Within r2SCAN, a Ga atom (bonded to 5 O; 2.51 Å from the defect) at interstitial H (charge -1; as a hydroxyl; nearest metals Ga at 2.4 Å, Ga at 2.5 Å, Ga at 2.5 Å, Ga at 2.6 Å and Ga at 2.9 Å) in Ga$_2$O$_3$ in the amorphous phase (remark: not checked against measurements; a learned potential made the glass; metals trap two of the electrons, and in HSE06 such forms are almost never as stable as charge +1; without the cell's charged background, about 0.2 eV higher per unit of positive charge; with the core hole its sign may differ) is found to have an initial-state Ga 1s core-level binding energy shift relative to the Ga average in the defect-free film of 0.05 eV and a Ga 1s BE shift (initial state only, same atom, defective minus pristine) of -0.03 eV.